Computed values

1. short-circuited metal-ferroelectric-metal capacitor of P4mm BaTiO3(001) with SrO-terminated SrRuO3(001) as the metal, 17 cation planes thick, ending in TiO2, at -2% biaxial strain, cubic perovskite SrRuO3 strained to fit the film, abrupt single-domain model, planes counted from the interface that the polarization points away from: r2SCAN+rVV10 (remark: not checked against measurements) out-of-plane polar shift between the cation and anion sublattices at cation layer 13 0.15 Å, out-of-plane polar shift between the cation and anion sublattices at cation layer 14 0.13 Å, out-of-plane polar shift between the cation and anion sublattices at cation layer 15 0.15 Å, out-of-plane polar shift between the cation and anion sublattices at cation layer 16 0.13 Å, out-of-plane polar shift between the cation and anion sublattices at cation layer 17 0.12 Å